crystal, space group, case, method, remark, work function [eV]
AlCuPtZr, #216, "(110)-oriented surface, 6.7 Å film", DFT (r2SCAN), -, 4.2
chromium(III) oxychloride, -, "substitutional nitrogen on the oxygen site (N_O) in a sheet, 25% N", DFT (r2SCAN), doubtful, 6.7
CuAg, #129, "(100)-oriented surface, 5.7 Å film", r2SCAN+SOC, -, 4.2
Al2CrNb3C2, #156, "(11-20)-oriented surface, 7.6 Å film", DFT (PBEsol), -, 3.7
Pd6Ba2GeAs, #166, "(11-20)-oriented surface, 13.3 Å film", hybrid DFT (HSE06), -, 3.7
NiCo2Fe3, #156, "(11-20)-oriented surface, 4.9 Å film", DFT (PBEsol), not the ground state, 4.3
SnPd5Se2, -, "neutral selenium antisite on the tin site (Se_Sn) in a sheet, 32-atom cell", MS-PBEl, -, 4.7
Ga3Pd2Mg2, #12, "(001)-oriented surface, 6.2 Å film", DFT (PBEsol), -, 4.2
LaY2In, I-4m2, "(100) surface, 9.5 Å film", hybrid DFT (HSE06), -, 3.0
Ru2LaGeSi, #107, "(100)-oriented surface, 4.2 Å film", DFT (PBEsol), -, 4.2
Pt3Ca4, #166, "(0001)-oriented surface, 7.9 Å film", r2SCAN+SOC, -, 2.4
SnIn, #141, "(110)-oriented surface, 5.1 Å film", DFT (r2SCAN), -, 4.2